{"compound": "Cu4C4N4SeS3", "space_group": "R3m", "method": "GGA-PBEsol", "energy of formation [eV/atom]": 0.20}
{"compound": "ZrAgZn2", "space_group": "P4/mmm", "system": "neutral Zn_Zr, supercell of 32 atoms", "method": "r²SCAN", "density of states within about 0.4 eV of the Fermi level [states/eV per atom]": 0.479}
{"compound": "TaRuGe", "space_group": "P-6m2", "method": "r²SCAN", "density of states within about 0.4 eV of the Fermi level [states/eV per atom]": 0.485}
{"compound": "In16PoS15Se8", "space_group": "Cm", "method": "HSE06", "calculated widest gap near the Fermi level [eV]": 2.376, "calculated gap between filled and empty levels [eV]": 2.376}
{"compound": "Mg3RhAg", "space_group": "Cmcm", "system": "neutral V_Rh, supercell of 30 atoms", "method": "r²SCAN", "density of states within about 0.4 eV of the Fermi level [states/eV per atom]": 0.364}
{"compound": "MnCo3", "space_group": "I4/mmm", "method": "MACE-MPA-0 (machine-learned potential)", "lowest optical phonon at the zone centre (negative if imaginary) [cm⁻¹]": 131.0}
{"compound": "Ta2VO6", "space_group": "C2/m", "system": "neutral v_Ta, supercell of 36 atoms", "method": "HSE06", "mean outward shift of the defect site's first shell of neighbours [Å]": 0.252, "largest shift of a host atom [Å]": 0.835}
{"compound": "HfNb2Mo", "space_group": "P4/mmm", "system": "(110) slab, 4.6-Å-thick slab", "method": "TM", "work function [eV]": 4.39}
{"compound": "Nb6MoRu", "space_group": "I4/mmm", "method": "r²SCAN", "density of states within about 0.4 eV of the Fermi level [states/eV per atom]": 0.690}
{"compound": "CaZn4Al2", "space_group": "I4/mmm", "system": "(101) slab, 12.3-Å-thick slab", "method": "r²SCAN+D3(BJ)-ATM", "surface energy [J/m2]": 1.04}
{"compound": "IrAgGe2", "space_group": "Pmn21", "system": "(100) surface, 7.4 Å film", "method": "r²SCAN", "remark": "doubtful: it includes the strain energy of another functional's geometry", "surface energy [J/m2]": 0.79}
{"compound": "NaAlP2S6", "space_group": "Fdd2", "system": "neutral V_S (site 1 of 3), 40-atom cell, chemical potentials of the pure elements", "method": "LDA", "remark": "doubtful: it includes the strain energy of another functional's geometry", "defect formation energy [eV]": 1.41}
{"compound": "mercury(II) cyanamide", "space_group": "P2_1/c", "method": "r²SCAN0", "calculated widest gap near the Fermi level [eV]": 4.130, "calculated gap between filled and empty levels [eV]": 4.130}
{"compound": "Pb4SnSe2Te3", "space_group": "Cm", "system": "(010) surface, 8.9 Å film", "method": "r²SCAN+rVV10", "remark": "doubtful: it includes the strain energy of another functional's geometry", "surface energy [J/m2]": 0.40}
{"compound": "CuTi2Sb3", "space_group": "P-4m2", "method": "vdW-DF2", "density of states within about 0.4 eV of the Fermi level [states/eV per atom]": 0.737}
{"compound": "Ni3Cu5", "space_group": "Cmmm", "method": "r²SCAN", "remark": "doubtful: the average over energy may be far from the value at the Fermi level itself, and can even change the other way", "density of states within about 0.4 eV of the Fermi level [states/eV per atom]": 1.018}